DFT results

Zr6Pd2Au in I4/mmm / DFT (r2SCAN) / incompressibility 129 GPa